Calculated properties

C1 Ge2 Pb1 Si2 (space group P3m1) was studied in AM05, where its electronic density of states near the Fermi level (within about 0.2 eV) equals 0.283 states/eV per atom.
Within PBE, intermetallic Au3CuSn4 (space group P2/m) is found to have a volume of 22.7 A^3/atom.
the scandium barium tantalum oxide ScBa2TaO6 (space group Pmm2) was studied in optB88-vdW, where its hole effective mass m_h* harmonically averaged over directions equals 1.661 m_e.
In3Ga2N3As2 (space group Imm2) was studied in PBE, where its volume equals 18.6 A^3/atom.
thallium carbonate (space group C2/m) ((010) in-plane biaxial strain of +4.5%) was studied in HSE06@PBE, where its calculated band gap equals 3.57 eV.
LiInOTe (space group Pmm2) (-0.8% biaxial strain in the (001) plane) was studied in LDA, where its volume equals 20.1 A^3/atom.
A free-standing 2D crystal of tin platinum sulfide SnPtS4 (+2% equibiaxial in-plane strain) was studied in HSE06, where its conduction band minimum below the vacuum level equals 4.67 eV.
Within PET-OMat-S (machine-learned potential), Ta2VC3 (space group I4/mmm) (-0.75% biaxial strain in the (001) plane) is found to have an energy relative to the unstrained structure of 2.705 meV atom⁻¹ and a mean biaxial stress (tension positive) of -5.525 GPa.